N on O's site near the interface of amorphous SiO2 on amorphous InGaZnO4, 3.0 Å into the amorphous InGaZnO4 from interface 1; HISS (remark: one site in one model; a metastable level in HSE06; the same calculation in HSE06 missed its lab check); Fermi level above the amorphous InGaZnO4 VBM at which charge states 0 and -1 have equal formation energy 2.29 eV